Calculated properties

a-In-Ga-O (cation ratio In:Ga = 1:1), O atom (bonded to 1 In and 2 Ga; 3.38 Å from the defect) at interstitial H (charge +1; as a hydroxyl; nearest metals In at 2.5 Å, In at 2.6 Å, In at 2.7 Å, Ga at 2.8 Å and Ga at 2.8 Å) by r²SCAN (remark: such values missed their lab check; a learned potential made the glass; includes a lasting rearrangement of the glass) -> electric quadrupole coupling constant C_Q of the O-17 nucleus 6.88 MHz, quadrupolar asymmetry parameter η_Q 0.22